r2SCAN meta-GGA run on CeCs2I6 [No. 164] finished: atomic volume = 47.9 Å³ per atom
HSE06 hybrid DFT run on CdNaAs (001) surface [No. 62], 8.0 Å film finished: conduction band minimum below the vacuum level = 2.70 eV
r2SCAN meta-GGA run on BiAgSr (001) surface [No. 129], 7.5 Å film finished: IP = 2.37 eV
PBEsol+DMFT run on Zr2Pd9Ga [P4/mmm], Ta substituting for Zr, 1 in 4 finished: maximum dynamically screened moment of a d shell in the paramagnetic state = 0.017 Bohr magnetons, largest instantaneous d-shell magnetic moment = 0.745 Bohr magnetons
r2SCAN meta-GGA run on ordered Sc0.5In0.25Al0.25N [No. 160] finished: lattice constant a = 3.140 Å, unit cell dimension c = 30.69 Å
WC run on ordered Mg0.5Zn1.5LaAl2 [No. 21], substitutional gallium on the aluminum site (site 1 of 3), 1 in 12 finished: near-Fermi-level density of states (DOS, window half-width ≈ 0.4 eV) = 0.340 states/eV per atom
DFT (PBEsol) run on GaScMg [No. 157], neutral magnesium vacancy, 27-atom cell finished: near-Fermi-level density of states (DOS, window half-width ≈ 0.4 eV) = 0.514 states/eV per atom
r2SCAN meta-GGA run on D022 Pd3Nb [No. 139], substitutional silicon on the palladium site (site 1 of 2), 6.67% Si finished: lattice constant a = 3.895 Å, unit cell dimension c = 8.021 Å, ⟨d⟩ from the doped site to its 12 NNs = 2.776 Å, volume change per atom = -0.378 %
HISS run on BiNaK2 (10-10) surface [No. 194], 9.8 Å film finished: IP = 2.63 eV
DFT (PBEsol) run on CoPt3 [R-3m], (11-20) surface, 8.2 Å film finished: magnetic moment = 0.73 Bohr magnetons per atom
r2SCAN meta-GGA run on Cs4PdPtTe4 [C2/m] finished: CBM effective mass = 0.71 m_0
DFT (PBEsol) run on MnP-type iridium monosilicide (110) surface, 5.6 Å film finished: near-Fermi-level density of states (DOS, window half-width ≈ 0.2 eV) = 0.607 states/eV per atom
r2SCAN meta-GGA run on Fe3Pt2Ni5 [P4/mmm] finished: ΔE_f = -0.08 eV atom⁻¹
optB88-vdW run on Ni2TiNa2S4 (010) surface [No. 12], 5.2 Å film (remark: doubtful: it includes the strain energy of another functional's geometry) finished: surface energy σ = 1.01 J m⁻²
DFT (PBEsol) run on ScYSb2 (11-20) surface [No. 164], 12.6 Å film finished: E_vac − E_F = 4.17 eV
r2SCAN meta-GGA run on scandium monotelluride (11-20) surface [No. 194], 10.2 Å film finished: near-Fermi-level density of states (DOS, window half-width ≈ 0.4 eV) = 0.789 states/eV per atom
HSE06 hybrid DFT run on InNb4C2Se (11-20) surface [No. 187], 4.8 Å film finished: E_vac − E_F = 3.86 eV
HSE06 hybrid DFT run on foordite tin niobate, substitutional tantalum on the niobium site, 1 in 8 finished: lattice constant a = 17.16 Å, b-axis lattice constant = 4.873 Å, unit cell dimension c = 5.586 Å, ⟨d⟩ from the doped site to its 6 NNs = 2.000 Å, volume change per atom = -0.028 %
HSE06 hybrid DFT run on IrCoNi2Al4 [R-3m], neutral Ni-on-Ir antisite, 32-atom cell finished: near-Fermi-level density of states (DOS, window half-width ≈ 0.4 eV) = 0.218 states/eV per atom, DOS spin polarization near E_F = 9.38 %, net μ_spin per cell = 9.56 Bohr magnetons, maximum local spin moment = 1.571 Bohr magnetons
AM05 run on tolovkite (IrSbS) [P213], Br substituting for S, 1 in 8 (remark: doubtful) finished: net μ_spin per cell = 0.451 Bohr magnetons, maximum local spin moment = 0.045 Bohr magnetons
N12 run on FeB-type zirconium monogermanide, substitutional hafnium on the zirconium site, 1 in 16 (remark: doubtful: the average over energy may be far from the value at the Fermi level itself, and can even change the other way) finished: near-Fermi-level density of states (DOS, window half-width ≈ 0.4 eV) = 0.324 states/eV per atom
r2SCAN meta-GGA run on SnCdPb2Se4 [No. 160] finished: computed E_g (direct) = 0.547 eV
WC run on NiPtTa4 (101) surface [No. 124], 5.9 Å film finished: E_vac − E_F = 3.94 eV
r2SCAN meta-GGA run on NiVGe (110) surface [No. 62], 7.7 Å film finished: nearest-neighbor distance averaged over all atoms = 2.336 Å, film thickness (nucleus to nucleus) = 6.913 Å, smallest interatomic separation = 2.251 Å
DFT (PBEsol) run on ordered Na0.5Li0.5BaH3 [No. 123], substitutional magnesium on the sodium site, 1 in 4 finished: substitution energy = -0.14 eV
r2SCAN meta-GGA run on Ir2HfSc (110) surface [No. 123], 11.0 Å film finished: nearest-neighbor distance averaged over all atoms = 2.741 Å, film thickness (nucleus to nucleus) = 9.270 Å, smallest interatomic separation = 2.620 Å
DFT (PBEsol) run on TlHgCl3 [Pnma], (010) surface, 8.6 Å film finished: conduction band minimum below the vacuum level = 3.86 eV
HSE06 hybrid DFT run on La4IrPdTe2 [P2/m] finished: near-Fermi-level density of states (DOS, window half-width ≈ 0.4 eV) = 0.522 states/eV per atom
r2SCAN meta-GGA run on NiAuAgIn2 [P3m1] finished: atomic volume = 19.0 Å³ per atom
PET-OMat-S (machine-learned potential) run on InZn4Pt3La2 [No. 115], neutral lanthanum self-interstitial, 30-atom cell, from the pure elements finished: formation energy E_f = 2.79 eV
DFT (PBEsol) run on Co2Sc [No. 227], neutral scandium vacancy, 24-atom cell, Sc-rich finished: formation energy E_f = 3.04 eV
PET-OMat-S (machine-learned potential) run on Gd6MoO12 [R-3] finished: elastic constant C44 = 64.93 GPa, ν_H = 0.300